CaAg2Te2 [P-3m1] by SCAN+rVV10 → effective mass of electrons 0.14 m₀